1. ScMg5Ag4 [P4/mmm]: DFT (r2SCAN) total magnetic moment per atom 0.05 μB/atom
2. Cs6Ag2O [P63mc]: DFT (r2SCAN) electric field gradient (EFG) V_zz at oxygen nuclei 0.01 ×10²¹ V/m²
3. TlLaTiS4 [P2_1/m]: r²SCAN+rVV10 E_form -1.62 eV atom⁻¹
4. AgIBr2 [C2/m]: r²SCAN+rVV10 electron effective mass m* 0.30 m_0